PBE predicts that MgCdZn6S8 (P-42m, #111) has a formation energy of -0.8 eV/atom.
PBE+U predicts that Gd3Hf2AuBi3 (P63/mcm) has a formation energy of -0.5 eV/atom.
revTPSS gives Ba2CaMoO6 (Fm-3m, #225) a formation energy of -2.7 eV/atom.
PBEsol gives Ba2ScTaO6 (P4/mmm) (P4/mmm order with 67% unlike pairs) a formation energy of -3.3 eV/atom.